Calculated properties

Calculations on PtNi2GeSi2 (space group Pm) with PET-OMat-S (machine-learned potential) yield an E_f of -0.38 eV atom⁻¹.

With PBEsol, we obtain for W5Mo2N7 (space group P-6m2) (+4.5% shear deformation between [0001] and [11-20]) a calculated band-gap energy of 0.00 eV.

With PBEsol, we obtain for rutile TiO2 (+1.5% equibiaxial strain in (001), other strain components zero) a calculated smallest valence-to-conduction band gap at the same k-point of 1.863 eV. Measurements on unstrained TiO2 (rutile, P42/mnm) find a smallest direct gap of 3.2 eV.

Calculations on SnSi4C5 (space group P3m1) (+4.5% uniaxial strain along [11-20]) with PBEsol yield a calculated smallest valence-to-conduction band gap at the same k-point of 2.391 eV.

With MACE-MPA-0 (machine-learned potential), we obtain for In2PN (space group P-4m2) a volume per atom of 20.5 Å³/atom.

With r2SCAN, we obtain for AlB3N4 (space group Imm2) (at 2 GPa) a calculated smallest valence-to-conduction band gap at the same k-point of 3.294 eV.

Calculations on ordered Cd0.2Zn0.8S (space group P3m1) with mBJ yield a me* of 0.39 mₑ.

Calculations on AgAu3O2 (space group R-3m) with LDA (VWN) yield a me* of 0.76 mₑ.